First-principles data

Formula	Case	Functional	Remark	Result
a Si dangling bond (backed by three C) with N in place of the Si near the interface of SiO2 on the polar faces of 4H-SiC	0.8 Å into the 4H-SiC from interface 1, the Si face, (0001), of 4H-SiC against SiO2	HSE06	one site in one model	total spin moment in charge state -1 1 μB; shortest bond distance from the N atom, to a neighbouring C, charge state -1 1.504 Å; partial charge of the nitrogen atom from intrinsic atomic orbitals, charge state -1 -0.34 e; maximum on-site spin moment from Hirshfeld partitioning, on N, charge state -1 0.52 μB
single S adatom on 4% biaxially tensile-strained freestanding monolayer 2H-MoS2	-	HSE06	such sites, shapes and spins missed their lab check	μ_spin, net, at charge 0 0.0 μB
V_O + 2 F near the a-Al2O3/a-InGaZnO4 interface	0.6 Å from interface 1 on the amorphous Al2O3 side	HSE06	one site in one model	total spin moment in charge state 0 0.00 μB
V_O with NH added, near the amorphous HfO2/amorphous InGa3Zn2O8 interface	0.7 Å from interface 1 on the amorphous InGa3Zn2O8 side	HSE06	one site in one model	total spin moment in charge state +2 0.00 μB
interstitial H near the SiO2/Si(110) interface	d = 0.0 Å into Si from interface 2, O-bonded (1) for q = +1, Si-bonded (1) for q = -1	HSE06	one site in one model; its depth differs with its charge	total spin moment in charge state +1 0.00 μB; shortest bond distance from the H atom, to a neighbouring O, charge state +1 0.987 Å; partial charge of the hydrogen atom from intrinsic atomic orbitals, charge state +1 0.42 e
Cr_S in free-standing monolayer 2H-WS2	-	HSE06	such sites, shapes and spins missed their lab check	μ_spin, net, at charge +1 5 μB; d(Cr–W) to the nearest neighbour at q = +1 2.90 Å; Bader net charge on chromium in charge state +1 0.75 e; d(Cr–W) to the nearest neighbour at q = 0 2.73 Å; Bader net charge on chromium in charge state 0 0.72 e; d(Cr–W) to the nearest neighbour at q = -1 2.73 Å
V_O with added H near the a-SiO2/a-InGaZnO4 interface (model 2)	1.7 Å from interface 1 on the amorphous SiO2 side	HSE06	one site in one model; the passivant doesn't stay bonded at the defect	total spin moment in charge state +1 0.00 μB; shortest bond distance from the H atom, to a neighbouring O, charge state +1 0.964 Å; partial charge of the hydrogen atom from intrinsic atomic orbitals, charge state +1 0.39 e
interstitial H near the interface of HfO2/SiO2 on Si(110)	2.7 Å into the amorphous SiO2 from interface 4, the lower (110) face of Si against SiO2, bonded to 1 O at charge +1, bonded to 1 H at charge -1	HSE06	one site in one model; the defect moves or rebonds away from this site	total spin moment in charge state 0 1 μB; distance from the H atom to its nearest bonded neighbour, H, charge state 0 0.745 Å; partial charge of the hydrogen atom from intrinsic atomic orbitals, charge state 0 0.00 e; maximum on-site spin moment from Hirshfeld partitioning, on Si, charge state 0 0.58 μB
an N vacancy near the interface of Si3N4 on the polar faces of Al0.25Ga0.75N	5.3 Å into the amorphous Si3N4 from interface 2, the N face, (000-1), of Al0.25Ga0.75N against Si3N4, at a site bonded to 3 Si	HSE06	one site in one model	total spin moment in charge state -1 0.00 μB; shortest Si-Si distance across the vacancy in charge state -1 2.28 Å
oxygen vacancy (V_O) close to the interface between amorphous Hf0.5Zr0.5O2 and amorphous SiO2	site with 2 Hf and 1 Zr neighbors in amorphous Hf0.5Zr0.5O2, 2.7 Å away from interface 1	HSE06	one site in one model	total spin moment in charge state 0 0.00 μB; shortest Hf-Hf distance across the vacancy in charge state 0 3.41 Å
CO_N defect in free-standing single-layer h-BN	-	HSE06	such sites, shapes and spins missed their lab check	μ_spin, net, at charge +1 0.0 μB; μ_spin, net, at charge 0 1 μB; μ_spin, net, at charge -1 0.0 μB
an O vacancy with added N near the interface of amorphous Al2O3 on amorphous InGa3Zn2O8	1.1 Å into the amorphous InGa3Zn2O8 from interface 1	HSE06	one site in one model	total spin moment in charge state +1 0.00 μB; shortest bond distance from the N atom, to a neighbouring O, charge state +1 1.476 Å; partial charge of the nitrogen atom from intrinsic atomic orbitals, charge state +1 -0.64 e
interstitial H near the Si3N4/Si(001) interface	d = 0.2 Å into Si from interface 2, N-bonded (1) for q = +1, Si-bonded (1) for q = -1	HSE06	one site in one model; its depth differs with its charge	total spin moment in charge state +1 0.00 μB; shortest bond distance from the H atom, to a neighbouring N, charge state +1 1.018 Å; partial charge of the hydrogen atom from intrinsic atomic orbitals, charge state +1 0.31 e
Se-substitutional P in freestanding ML 1T-HfSe2	-	HSE06	such sites, shapes and spins missed their lab check	μ_spin, net, at charge -1 0.0 μB; d(P–Hf) to the nearest neighbour at q = -1 2.51 Å; Bader net charge on phosphorus in charge state -1 -1.33 e
O vacancy near the interface between monoclinic HfO2(001) and amorphous SiO2, HfO2 on top	0.2 Å into the monoclinic HfO2 from interface 1, at a site bonded to 2 Hf + 1 Si	HSE06	one site in one model	total spin moment in charge state -1 1 μB; shortest Si-Hf distance across the vacancy in charge state -1 2.90 Å; maximum on-site spin moment from Hirshfeld partitioning, on Hf, charge state -1 0.33 μB
Sc on Mo's site in free-standing monolayer 2H-MoSe2	-	HSE06	the spin is unsure; such sites, shapes and spins missed their lab check	μ_spin, net, at charge 0 3 μB; μ_spin, net, at charge -1 2 μB